Simulation summary

PtNi3 (space group C2/m, No. 12), (001) slab, 8.5 Å slab
functional: PBE
electron work function: 5.23 eV

In3AlO6 (space group R3, No. 146), V_In^{×} center (site 3 of 3), 40-atom supercell, referenced to the pure elements
functional: PET-OMat-S (machine-learned potential)
energy of formation: 7.79 eV

TiNiAl4 (space group Amm2, No. 38)
functional: PBEsol
formation energy: -0.38 eV/atom

FePt2Ni (space group Pmmm), (110) surface, 4.3 Å film
functional: optB88-vdW
density of states N(E) averaged over approximately E_F ± 0.2 eV: 1.199 states/eV per atom
spin polarization P close to the Fermi level: -45.54 %
highest spin magnetic moment among all atomic sites: 3.208 μB

cubic diamond (C)
functional: RPBE
calculated maximum bandgap in the neighbourhood of the Fermi energy: 4.369 eV
calculated E_gap (HOMO-LUMO): 4.369 eV
experiment: band gap 5.47 eV (diamond, undoped)

Ti2NbAl8 (space group Cm, No. 8)
functional: PBE
volume: 16.1 Å^3/atom

Ni3S2, (10-11)-oriented slab, ca. 12 Å thick, outermost nickel exchanged for gallium
functional: PBE
electron work function: 4.14 eV

NaYS2 (space group R-3m, No. 166), (11-20) slab, 6.0 Å slab
functional: r2SCAN
electron affinity: 2.67 eV

HgZn4As3 (space group P4/mmm, No. 123), Hg_i^{×} center, 32-atom host supercell
functional: WC
density of states N(E) averaged over approximately E_F ± 0.4 eV: 0.245 states/eV per atom

PdNiGeSi (space group Pmn21), (100) surface, 6.7 Å film
functional: PBE
electron work function: 4.51 eV

Mo4S5Se3 (space group P3m1), neutral Se-on-S antisite (site 5 of 5), 36-atom cell
functional: PBE0@PBE
calculated maximum bandgap in the neighbourhood of the Fermi energy: 1.706 eV
calculated E_gap (HOMO-LUMO): 1.706 eV

Hf3ZrN4 (space group I4/mmm)
functional: LDA
density of states N(E) averaged over approximately E_F ± 0.4 eV: 0.316 states/eV per atom

Ga2Al3As5 (space group I-4m2, No. 119)
functional: PBE+D3(BJ)
remark: doubtful: it includes the strain energy of another functional's geometry
formation energy: -0.39 eV/atom

GeSi2C2Sn (space group Cm, No. 8), B_Si center, substitution level 1/10
functional: PBEsol
density of states N(E) averaged over approximately E_F ± 0.4 eV: 0.195 states/eV per atom

Sn2PbCdSeTe3 (space group Pmmm)
functional: r2SCAN
remark: doubtful: it includes the strain energy of another functional's geometry
energy relative to the composition-weighted average of Pb3CdSeTe3 and Sn3CdSeTe3 in their Pmmm forms: -2.686 meV per atom

Li2RhPtGa4 (space group R-3m), Sn substituting for Ga (14-fold site), under +2% of biaxial strain in the (0001) plane ({111} on the underlying cubic axes), 1 in 16
functional: PET-MAD-S 1.6 (machine-learned potential)
ΔE_sub: 0.27 eV